Computed values

PtPd3Bi8 (R-3), (0001) surface, 3.9 Å film | HSE06 hybrid DFT (remark: doubtful) | mean density of states in a window of roughly ±0.2 eV centred on EF: 0.200 states/eV per atom
Ir4PtAl5 (P4/mmm), (110) surface, 8.3 Å film | r2SCAN meta-GGA | mean density of states in a window of roughly ±0.2 eV centred on EF: 0.477 states/eV per atom
(010) double perovskite IrLa2MgO6 surface, 11.2 Å slab | DFT (PBEsol) | mean density of states in a window of roughly ±0.2 eV centred on EF: 0.439 states/eV per atom | degree of spin polarisation around EF: -66.17 % | highest spin moment of any atom: 0.481 Bohr magnetons
OsLi2Cl6 (R-3), isolated sheet, 1-layer slab | rVV10 | mean density of states in a window of roughly ±0.2 eV centred on EF: 0.712 states/eV per atom | degree of spin polarisation around EF: -100 % | highest spin moment of any atom: 1.285 Bohr magnetons
(001) Sn2Au3Ge2 surface (C2/m), 6.2 Å slab | HSE06 hybrid DFT | mean density of states in a window of roughly ±0.2 eV centred on EF: 0.375 states/eV per atom
(10-10) Pd7Pt2 surface (P-62m), 13.1 Å slab | r2SCAN meta-GGA | mean density of states in a window of roughly ±0.2 eV centred on EF: 1.930 states/eV per atom
ReMo2Se6 (Cm) | HSE06+D3(BJ) | mean density of states in a window of roughly ±0.2 eV centred on EF: 0.297 states/eV per atom
Ge5Si3C2 (Imm2) | DFT-LDA | mean density of states in a window of roughly ±0.2 eV centred on EF: 0.091 states/eV per atom